Computed values

- rhombohedral Pb4CdS3Se2 (R3m): r2SCAN+rVV10+SOC mh* (harmonic average over directions) 0.160 m0
- trigonal Sn2GeBr6 (P-31m): vdW-DF2 mh* (harmonic average over directions) 0.790 m0, Voigt–Reuss–Hill shear modulus 7.13 GPa, modulus of elasticity (Hill average) 18.57 GPa, elastic stiffness coefficient c11 32.79 GPa, elastic stiffness coefficient c12 11.53 GPa, elastic stiffness coefficient c13 10.17 GPa
- rhombohedral CdZn4S2Te3 (R3m): DFT (r2SCAN) mh* (harmonic average over directions) 0.273 m0
- CuAgZnBr4 (P222): BLYP mh* (harmonic average over directions) 1.695 m0, Voigt–Reuss–Hill shear modulus 6.08 GPa, modulus of elasticity (Hill average) 16.71 GPa, highest phonon frequency at q = 0 for the cell used in the calculation 190.5 1/cm, mixing enthalpy with respect to P-42m Cu2ZnBr4 and P-42m Ag2ZnBr4 2.907 meV per atom, Poisson's ratio νH in the Hill approximation 0.375
- YBiO2Se (Cmcm): DFT-PBEsol mh* (harmonic average over directions) 0.574 m0, Voigt–Reuss–Hill shear modulus 34.80 GPa, modulus of elasticity (Hill average) 91.85 GPa, highest phonon frequency at q = 0 for the cell used in the calculation 551.5 1/cm, mixing enthalpy with respect to I4/mmm Bi2O2Se and I4/mmm Y2O2Se 16.33 meV per atom, Poisson's ratio νH in the Hill approximation 0.320
- monoclinic InCuHfSe3 (P21/m): DFT (r2SCAN) mh* (harmonic average over directions) 0.377 m0
- monoclinic Zr5SSe9 (Cm): r2SCAN+D3(BJ) mh* (harmonic average over directions) 0.572 m0
- ZrBrCl (P21/m): mBEEF mh* (harmonic average over directions) 0.980 m0